Simulation summary

- Mg3Cd3Zn4Sn2 [I4/mmm]: GGA-PBEsol (remark: doubtful: the cell and its end members may not have kept one structure) energy of mixing from Mg3Zn2Sn and Cd3Zn2Sn in the P4/mmm structure -19.54 meV/atom